Formula & Case & Method & Result \\
\hline
gas-phase reaction Hf(CH3O)(MeCp)2(CH3) + cyclo[NHSiH2NHSiH2] → Hf(cyclo[NSiH2NHSiH2])(CH3O)(MeCp)(CH3) + MeCpH & second reactant: a molecular model of a silazane ring of two Si; surface modeled: silicon nitride; MeCpH: 1-methylcyclopentadiene & ωB97X-D3(BJ) & d(Hf–N) of the new bond in the first product 2.04 Å; Hf-N Mayer BO (bond formed, product 1) 0.96; Hf Hirshfeld charge (first product) 0.68 e; d(H–C) of the new bond in the second product 1.11 Å; H-C Mayer BO (bond formed, product 2) 0.92 \\
the second transition state in the aqueous cleavage of the Hf-N bond of Hf(NH2)3-NHHf(NH2)3 (a cluster model of a nitrogen-rich nitride of Hf) by HF with H3O⁺ & 3 further explicit waters, etchant at 1 mol/L, its parts already together, a path on which the metal first binds the new group; at this point: Hf-N breaks & B3LYP-D4/C-PCM & r(Hf–N_leaving) 3.309 Å; imaginary-mode frequency ν$_i$ (magnitude) 86 cm^-1 \\
gaseous Hf(NH2)3 & name: triamidohafnium & ωB97X-D3(BJ) & Hf–N distance (center to ligand) 2.044 Å; N-Hf-N bond angle 120 deg \\
the gas-phase reaction HfI4 + Si(NH2)(OSiH3)3 → Hf(NH2)I3 + SiI(OSiH3)3 & second reactant: a molecular model of an amino group on oxide; surface modeled: silicon oxynitride & ωB97X-D3(BJ) & d(Hf–N) of the new bond in the first product 1.99 Å; Hf-N Mayer BO (bond formed, product 1) 1.26; Hf Hirshfeld charge (first product) 0.51 e; d(Si–I) of the new bond in the second product 2.43 Å; Si-I Mayer BO (bond formed, product 2) 1.07; q(Si) (Hirshfeld, reaction site, second product) 0.53 e \\
gaseous Hf(NHMe)(OMe)3 & name: trimethoxo(methylamido)hafnium & ωB97X-D3(BJ) & Hf–N interatomic distance 2.047 Å; Hf–O distance (center to ligand) 1.931 Å; min ∠N-Hf-O 106 deg; largest nitrogen–hafnium–oxygen bond angle 109 deg; minimum O-Hf-O angle 108 deg; maximum O-Hf-O angle 113 deg \\